At the r2SCAN level, RbAgHfSeS2 (space group P21/m) shows a magnetic moment of 0.00 μB/atom. At the r2SCAN+rVV10 level, Co3Bi2S2 (space group #199) shows a magnetic moment of 0.38 μB/atom. According to r2SCAN, Mn3B4 (space group #71) has a magnetic moment of 1.01 μB/atom. According to r2SCAN, CaZrSiS2 (space group #129) has a magnetic moment of 0.00 μB/atom. At the r2SCAN level, Y3B12Se2 (space group I4/mmm) shows a magnetic moment of 0.00 μB/atom. At the r2SCAN+U+rVV10 level, Ni6Mo2As2O17 (space group #155) (remark: the magnetic order is undecided) shows a magnetic moment of 0.15 μB/atom. According to r2SCAN+rVV10, YRhO3 (space group #62) has a magnetic moment of 0.00 μB/atom. According to r2SCAN+rVV10, Cs2Sb2As4Te (space group #2) has a magnetic moment of 0.00 μB/atom. According to r2SCAN, Co8Ga (space group #139) has a magnetic moment of 1.55 μB/atom. At the HSE06 level, Lu3V7SbSiO24 (space group #1) shows a magnetic moment of 0.00 μB/atom. According to r2SCAN, YPt4B (space group #191) has a magnetic moment of 0.00 μB/atom. According to r2SCAN, Ta12Nb3Hg3N7 (space group C2/m) has a magnetic moment of 0.00 μB/atom.